compound, symmetry, theory, result
hexagonal FeN₂Ti, P6₃/mmc, r2SCAN, maximum local magnetic moment 3.46 μB; magnetization 0.00 T; energy gain of the FM state over the most stable alternative spin configuration -61 meV per magnetic atom
tetragonal As₄LiMo₅, I-4, r2SCAN, enthalpy of formation -0.3 eV/atom